Calculated properties

PBEsol ΔSCF on r²SCAN geometries gives the As_Ga–Sn_Ga center in GaAs (charge +1, atom: As with 3 As at 2.46 Å and 3 Ga at 3.09 Å, part of the defect) (remark: such values missed their lab check; one k-point can split like atoms by about 0.3 eV) an As 3d XPS chemical shift relative to the defect-free host of 0.98 eV.